Calculated properties

[PBEsol on HSE06 geometries] B4 ZnO, oxygen–zinc divacancy (V_O–V_Zn), charge +2, spin 1, about Cs symmetry, nucleus: Zn with 4 O at 1.94 to 2.01 Å, 2.01 Å from the atom with the most spin, mean of 2 alike, the higher in isotropic coupling's size of 2 such: eQV_zz/h (⁶⁷Zn) = 7.95 MHz, spin density integrated over the atom's Voronoi cell = 0.020 electrons